Simulation summary

At the HSE level, SrIrO3 [Cmcm] shows a volume of 12.2 Å^3/atom.